First-principles data

Formula & Symmetry & Case & Method & Energy relative to the unstrained cell [meV/atom] & Mean in-plane stress, positive in tension [GPa] \\
\hline
O$_{12}$Ru$_2$Sr$_6$Zn & C2/m & +2.25% biaxial strain in the (001) plane, other dimensions held & PET-OMat-S (machine-learned potential) & 8.867 & 4.192 \\